DFT results

Formula & Symmetry & System & Theory & Remark & Result \\
\hline
C8H14O4 & P1 & at 1.5 GPa & rVV10 & doubtful & hole mass (harmonic mean over directions) 3.326 m_e \\
cubic MnTiF6 (manganese(II) hexafluorotitanate) & Fm-3m & - & GGA-PBEsol & - & volume 15.4 Å³/atom \\
tetragonal NaClF & I4/mmm & -1.6% isotropic strain within the (110) plane & HSE & doubtful: the cell may not be fully relaxed & theoretical band gap 3.72 eV \\
NiAs-type beryllium telluride & - & - & GGA-PBEsol & - & density of states within about 0.2 eV of the Fermi level 0.167 states/eV per atom; mean Fermi velocity 5.656 10⁵ m/s \\